{"compound": "PdNa2S2", "space_group": "Immm", "method": "r2SCAN", "D_calc [g/cm3]": 3.649, "mean nearest-neighbor separation [Å]": 2.612, "lattice parameter a [Å]": 3.515, "lattice parameter b [Å]": 6.713, "unit cell dimension c [Å]": 8.352, "mean Na-site bond distance (CN = 17) [Å]": 3.380}
{"compound": "SnZr2Pb3O9", "space_group": "P3m1", "method": "HSE06", "D_calc [g/cm3]": 8.232, "mean nearest-neighbor separation [Å]": 2.109, "lattice parameter a [Å]": 5.846, "unit cell dimension c [Å]": 7.269, "mean Sn-site bond distance (CN = 6) [Å]": 2.068}
{"compound": "ScY4", "space_group": "I4/m", "method": "r2SCAN", "D_calc [g/cm3]": 4.232, "mean nearest-neighbor separation [Å]": 3.501, "lattice parameter a [Å]": 7.907, "unit cell dimension c [Å]": 5.028, "mean Y-site bond distance (CN = 12) [Å]": 3.545}
{"compound": "ZnRbCsSe", "space_group": "F-43m", "method": "r2SCAN", "D_calc [g/cm3]": 4.034, "mean nearest-neighbor separation [Å]": 3.647, "lattice parameter a [Å]": 8.421, "mean Se-site bond distance (CN = 8) [Å]": 3.647}
{"compound": "Ag2BaP2", "space_group": "I4/mmm", "method": "PBEsol", "D_calc [g/cm3]": 6.771, "mean nearest-neighbor separation [Å]": 2.644, "lattice parameter a [Å]": 4.446, "unit cell dimension c [Å]": 10.30, "mean Ag-site bond distance (CN = 4) [Å]": 2.642}
{"compound": "Ca2SCl2", "space_group": "P-3m1", "method": "r2SCAN+D3(BJ)", "D_calc [g/cm3]": 2.397, "mean nearest-neighbor separation [Å]": 2.752, "lattice parameter a [Å]": 4.054, "unit cell dimension c [Å]": 8.912, "mean Ca-site bond distance (CN = 6) [Å]": 2.791}
{"compound": "Pb2STe", "space_group": "R-3m", "system": "at 2 GPa", "method": "r2SCAN+rVV10", "D_calc [g/cm3]": 8.249, "mean nearest-neighbor separation [Å]": 3.019, "mean first-shell distance at the Pb site [Å]": 3.037}
{"compound": "BeCd2SeTe2", "space_group": "P3m1", "method": "PBEsol", "D_calc [g/cm3]": 5.562, "mean nearest-neighbor separation [Å]": 2.572, "lattice parameter a [Å]": 4.272, "unit cell dimension c [Å]": 10.73, "mean Be-site bond distance (CN = 4) [Å]": 2.493}
{"compound": "ZnNi4AlP", "space_group": "P4/mmm", "method": "r2SCAN", "D_calc [g/cm3]": 7.252, "mean nearest-neighbor separation [Å]": 2.329, "lattice parameter a [Å]": 3.663, "unit cell dimension c [Å]": 6.110, "mean Zn-site bond distance (CN = 12) [Å]": 2.555}
{"compound": "InAuNi2", "space_group": "P4/mmm", "method": "r2SCAN", "D_calc [g/cm3]": 12.37, "mean nearest-neighbor separation [Å]": 2.689, "lattice parameter a [Å]": 4.011, "unit cell dimension c [Å]": 3.582, "mean Ni-site bond distance (CN = 12) [Å]": 2.738}
{"compound": "Ba2SiGeO6", "space_group": "Fm-3m", "method": "r2SCAN", "D_calc [g/cm3]": 6.850, "mean nearest-neighbor separation [Å]": 2.053, "lattice parameter a [Å]": 7.703, "mean Ba-site bond distance (CN = 12) [Å]": 2.724}
{"compound": "AuCaC2", "space_group": "Amm2", "method": "r2SCAN", "D_calc [g/cm3]": 7.239, "mean nearest-neighbor separation [Å]": 1.889, "lattice parameter a [Å]": 3.751, "lattice parameter b [Å]": 4.804, "unit cell dimension c [Å]": 6.646, "mean Au-site bond distance (CN = 4) [Å]": 2.169}
{"compound": "LuTaAs2", "space_group": "P63/mmc", "method": "r2SCAN", "D_calc [g/cm3]": 10.60, "mean nearest-neighbor separation [Å]": 2.678, "lattice parameter a [Å]": 3.727, "unit cell dimension c [Å]": 13.17, "mean As-site bond distance (CN = 6) [Å]": 2.711}
{"compound": "HgZn3SSeTe2", "space_group": "Cm", "method": "r2SCAN", "D_calc [g/cm3]": 6.037, "mean nearest-neighbor separation [Å]": 2.477, "lattice parameter a [Å]": 8.457, "lattice parameter b [Å]": 8.416, "unit cell dimension c [Å]": 7.246, "β angle of the conventional unit cell [°]": 125.5}
{"compound": "CaPb2SbBr2Cl", "space_group": "P4/mmm", "method": "r2SCAN", "D_calc [g/cm3]": 5.355, "mean nearest-neighbor separation [Å]": 3.078, "lattice parameter a [Å]": 6.155, "unit cell dimension c [Å]": 6.314, "mean Pb-site bond distance (CN = 6) [Å]": 3.104}
{"compound": "SnCdAu2SeSTe2", "space_group": "Cm", "method": "r2SCAN", "D_calc [g/cm3]": 7.069, "mean nearest-neighbor separation [Å]": 2.546, "lattice parameter a [Å]": 8.651, "lattice parameter b [Å]": 8.826, "unit cell dimension c [Å]": 7.461, "β angle of the conventional unit cell [°]": 125.2}
{"compound": "NaAcSbH", "space_group": "P-6m2", "method": "PBEsol", "D_calc [g/cm3]": 6.776, "mean nearest-neighbor separation [Å]": 2.528, "mean nearest-neighbor distance dNN(Na) [Å]": 2.279}
{"compound": "Ca3BrCl5", "space_group": "Amm2", "method": "r2SCAN", "D_calc [g/cm3]": 2.826, "mean nearest-neighbor separation [Å]": 2.834, "lattice parameter a [Å]": 4.354, "lattice parameter b [Å]": 12.15, "unit cell dimension c [Å]": 8.384, "mean Ca-site bond distance (CN = 9) [Å]": 3.093}
{"compound": "Sn4Ge3Pb2Si", "space_group": "R3m", "method": "r2SCAN", "D_calc [g/cm3]": 6.071, "mean nearest-neighbor separation [Å]": 2.686, "lattice parameter a [Å]": 4.426, "unit cell dimension c [Å]": 54.92, "average bond length from Si to its 4 closest atoms [Å]": 2.649, "average bond length from Pb to its 4 closest atoms [Å]": 2.785}
{"compound": "ordered Cd0.5Mg0.5Te", "space_group": "P4/mmm", "method": "r2SCAN", "D_calc [g/cm3]": 5.944, "mean nearest-neighbor separation [Å]": 3.013, "lattice parameter a [Å]": 4.261, "unit cell dimension c [Å]": 6.031, "mean Te-site bond distance (CN = 6) [Å]": 3.014}
{"compound": "Ni2ZnCa2", "space_group": "Immm", "method": "r2SCAN", "D_calc [g/cm3]": 4.616, "mean nearest-neighbor separation [Å]": 2.666, "lattice parameter a [Å]": 4.127, "lattice parameter b [Å]": 5.242, "unit cell dimension c [Å]": 8.744, "mean Zn-site bond distance (CN = 4) [Å]": 2.462}
{"compound": "Hf5ZrAs8", "space_group": "I-4", "method": "r2SCAN", "D_calc [g/cm3]": 9.824, "mean nearest-neighbor separation [Å]": 2.752, "lattice parameter a [Å]": 8.121, "unit cell dimension c [Å]": 8.114, "average bond length from Hf to its 8 closest atoms [Å]": 2.808, "average bond length from Zr to its 8 closest atoms [Å]": 2.823}
{"compound": "Bi3AuCu2Sr6", "space_group": "Immm", "method": "r2SCAN", "D_calc [g/cm3]": 6.514, "mean nearest-neighbor separation [Å]": 3.432, "lattice parameter a [Å]": 5.617, "lattice parameter b [Å]": 7.947, "unit cell dimension c [Å]": 16.87, "mean Sr-site bond distance (CN = 8) [Å]": 3.441}
{"compound": "Se", "space_group": "C2/m", "system": "pressurized to 4 GPa", "method": "rVV10", "D_calc [g/cm3]": 5.600, "mean nearest-neighbor separation [Å]": 2.647, "shortest Se–neighbor distance in the first coordination shell [Å]": 2.647, "distance from Se to its farthest first-shell neighbor [Å]": 2.647, "relative change in volume ΔV/V0 [%]": -19.04, "expt.": "Se (metallic, P3121) at ambient pressure: density = 4.79 g/cm³ (298 K)"}